Simulation summary

With r2SCAN+rVV10, we obtain for triclinic MgHg2Cd8RhS12 (No. 1) a modulus of rigidity of 16 GPa and a Young's modulus of elasticity of 45 GPa.
Calculations on interstitial H in LaCo12B6 (R-3m) with r2SCAN yield a binding energy for single-H insertion of 0.11 eV, a volume change on inserting one H atom of 2.0 Å3, a net cell magnetic moment change ΔM for one added H atom of -0.21 μ_B and a decrease in total magnetic moment on adding one H atom of 0.21 μ_B.
With r2SCAN, we obtain for tetragonal La2EuO2 (No. 139) a modulus of rigidity of 21 GPa and a Young's modulus of elasticity of 52 GPa.
With HSE06, we obtain for hexagonal ZnS (No. 186) a calculated band gap Eg of 3.38 eV. In the lab, ZnS (phase not stated) shows a band gap of 3.8 eV (direct).